Simulation summary

| formula | case | theory | remark | parent bulk phase energy with the monoclinic (P21/c) bulk set to zero [meV per cation] |
|---|---|---|---|---|
| t-HfO₂ (112) slab in vacuum (P42/nmc, 8 cation layers) | indexed on a 3.6 × 3.6 × 5.2 Å cell, with 3 HF taken up on each face per 36 Å² cell | one-shot HSE06 on r2SCAN+rVV10 orbitals and geometries | not checked against measurements | 155.5 |
| a free-standing (112) film of 8 cation layers cut from tetragonal (P42/nmc) ZrO2 | indexed on a 3.6 × 3.6 × 5.2 Å cell, with 1 × (3 O replaced by 2 N) on each face per 37 Å² cell | r2SCAN on r2SCAN+rVV10 geometries | not checked against measurements | 79.8 |